First-principles data

When Mo3S5Se3Sn (space group P3m1, no. 156) is calculated with HSE06+D3(BJ), the calculated width of the largest electronic gap close to E_F is 0.415 eV and the calculated ε(lowest unoccupied) − ε(highest occupied) is 0.415 eV. When the point defect Ge(Te) (site 1 of 5) in Ga7Te10 (space group R32, no. 155) (substituted fraction x = 1/20) is calculated with HSE06 hybrid DFT, the calculated width of the largest electronic gap close to E_F is 0.930 eV and the calculated ε(lowest unoccupied) − ε(highest occupied) is 0.548 eV. When undoped PtS2 (P-3m1) is measured, the band gap is 0.95 eV (layer-type structure). When the point defect Zr(Pt) in 1T-PtS2 (substituted fraction x = 1/9) is calculated with PBE0, the calculated width of the largest electronic gap close to E_F is 2.067 eV and the calculated ε(lowest unoccupied) − ε(highest occupied) is 2.067 eV. We ran PBEsol+D3(BJ) on Ga2In5P7 (space group P1, no. 1) and found that its calculated width of the largest electronic gap close to E_F is 0.715 eV and its calculated ε(lowest unoccupied) − ε(highest occupied) is 0.715 eV.